Computed values

compound & space group & system & theory & remark & result \\
\hline
Al4BSbAs4 & Imm2 & - & SevenNet-0 (machine-learned potential) & - & bulk modulus B 69 GPa \\
Li2Ca2SbAs & Pmm2, no. 25 & - & PBE & - & DOS near E_F (about ±0.4 eV) 0.203 states/eV per atom \\
Ta2NbCN2 (010) surface & Amm2, no. 38 & 18.3-Å-thick slab & r²SCAN+rVV10 & - & E_vac − E_F 4.6 eV \\
CdHgSTe & R3m, no. 160 & copper atom occupying a cadmium lattice site, site fraction 1/7 & r²SCAN & doubtful & total spin moment per cell 0.203 μ_B; largest on-site spin moment 0.049 μ_B \\
Nb2WVO8 (010) surface & Cmm2, no. 35 & 10.2-Å-thick slab & PBEsol & not the ground state & DOS near E_F (about ±0.2 eV) 0.422 states/eV per atom; spin polarisation near the Fermi level -14.50 %; largest on-site spin moment 1.494 μ_B \\
Th2Ga & I4/mcm, no. 140 & neutral gallium vacancy, 24-atom host supercell & PBEsol & - & DOS near E_F (about ±0.4 eV) 1.089 states/eV per atom \\
B8N4AsP3 & R3m & - & SevenNet-0 (machine-learned potential) & - & V/N 9 Å3/atom \\
NiO (nickelous oxide) & - & (001) slab, thickness ≈ 8 Å, Cd substituted for the outermost Ni & PBEsol & - & calculated electronic band gap 0.0 eV \\